First-principles data

Task: estimate the PBE result for YAl2N3 in Immm.
Answer: average volume per atom 10.9 Å³/atom